With r²SCAN, we obtain for a (0 1 0) slab of Mn<sub>6</sub>Co<sub>5</sub>Ge (#65) (6.0 Å thick film) (remark: doubtful) a surface energy of 2.53 J/m2.

With GGA-PBEsol, we obtain for the (010) surface of YTaN2O (Pmc21) (10.9 Å film) a surface energy of 1.15 J/m2.

With HSE, we obtain for a (1 0 0) slab of TaRuCo<sub>2</sub> (#139) (5.5 Å thick film) (remark: doubtful: it includes the strain energy of another functional's geometry) a surface energy of 3.37 J/m2.

Calculations on the (001) surface of Ba3Pd2Zn4 (C2/m) (8.8 Å film) with r2SCAN+SOC yield a surface energy of 0.50 J/m2.

With r²SCAN, we obtain for a (1 0 0) slab of Sc<sub>5</sub>GeTe<sub>5</sub> (#12) (18.1 Å thick film) a surface energy of 0.96 J/m2.

With HSE, we obtain for the (110) surface of Ba3Mg2 (P4/mmm) (9.1 Å film) (remark: doubtful: it includes the strain energy of another functional's geometry) a surface energy of 0.39 J/m2.

Calculations on the (100) surface of La4GaSb (C2/c) (12.3 Å film) with r²SCAN yield a surface energy of 1.01 J/m2.

With MACE-MPA-0 (machine-learned potential), we obtain for a (0 1 0) slab of Pt<sub>5</sub>Pd<sub>4</sub> (#71) (12.4 Å thick film) a surface energy of 1.96 J/m2.

With GGA-PBEsol, we obtain for a (0 1 0) slab of germanium oxide (#33) (7.2 Å thick film) a surface energy of 1.47 J/m2.

Calculations on a (1 0 0) slab of TiPdAu<sub>2</sub> (#59) (9.4 Å thick film) with GGA-PBEsol yield a surface energy of 1.52 J/m2.

With MACE-MPA-0 (machine-learned potential), we obtain for a (11-20) slab of Sr<sub>2</sub>NiCu (#160) (8.3 Å thick film) a surface energy of 0.57 J/m2.

With HSE, we obtain for a (1 1 0) slab of Rh<sub>2</sub>CuAl<sub>3</sub> (#123) (8.3 Å thick film) (remark: doubtful: it includes the strain energy of another functional's geometry) a surface energy of 1.77 J/m2.

With DFT-LDA, we obtain for a (11-20) slab of Mg<sub>5</sub>Zn (#187) (7.8 Å thick film) (remark: doubtful: it includes the strain energy of another functional's geometry) a surface energy of 0.85 J/m2.

With PET-OMat-S (machine-learned potential), we obtain for a (10-10) slab of Sc<sub>2</sub>Ni<sub>3</sub>Zn (#194) (8.6 Å thick film) a surface energy of 1.62 J/m2.

With HISS, we obtain for the (111) surface of PdIn2 (Fm-3m) (14.7 Å film) (remark: doubtful: it includes the strain energy of another functional's geometry) a surface energy of 0.85 J/m2.

With GGA-PBEsol, we obtain for the (11-20) surface of LuCuSi (P63/mmc) (4.1 Å film) a surface energy of 1.76 J/m2.

With r²SCAN, we obtain for the (010) surface of WPt2 (Immm) (5.9 Å film) a surface energy of 3.20 J/m2.

Calculations on a (1 0 0) slab of CsHO (#62) (8.8 Å thick film) with HSE yield a surface energy of 0.18 J/m2.

With GGA-PBEsol, we obtain for a (1 1 0) slab of CoPdNi<sub>2</sub> (#123) (9.1 Å thick film) a surface energy of 2.32 J/m2.

Calculations on a (11-20) slab of Cd<sub>2</sub>ZnSe<sub>3</sub> (#156) (10.5 Å thick film) with GGA-PBEsol yield a surface energy of 0.32 J/m2.

Calculations on a (1 1 0) slab of Ti<sub>4</sub>AuIn<sub>3</sub> (#123) (8.3 Å thick film) with PET-OMAD-S (machine-learned potential) yield a surface energy of 1.39 J/m2.

Calculations on a (0 0 1) slab of V<sub>11</sub>Ir (#71) (12.5 Å thick film) with r²SCAN yield a surface energy of 2.94 J/m2.

With GGA-PBEsol, we obtain for the (001) surface of Mn3Co2 (C2/m) (11.6 Å film) (remark: doubtful) a surface energy of 3.46 J/m2.

Calculations on a (1 1 0) slab of Ti<sub>3</sub>IrCo<sub>2</sub> (#123) (8.3 Å thick film) with MACE-MPA-0 (machine-learned potential) yield a surface energy of 1.72 J/m2.